Compound, Symmetry, System, Theory, Remark, "Lowest eigenvalue of the elastic dipole tensor in charge state +2, with the Fermi level at the VBM (positive for lattice expansion) [eV]", "Elastic dipole tensor, middle principal component, q = +2, E_F at VBM, positive if the defect expands the lattice [eV]", Largest principal value of the elastic dipole tensor in charge state +2 with the Fermi level at the VBM (positive for lattice expansion) [eV]
4H-SiC, P63mc, "vacancy of C, in its lowest form at each charge", DD-r2SCAN, not checked against measurements, -4.6, 2.0, 2.0